Calculated properties

With r2SCAN, we obtain for HgBeS2 (No. 160) a calculated direct band gap of 1.204 eV. Calculations on 2H-aluminum nitride (at 6 GPa) with HSEsol yield a calculated direct band gap of 5.603 eV. Experimentally, AlN (adamantine, P63mc) at ambient pressure has a band gap of 6.2 eV (300 K).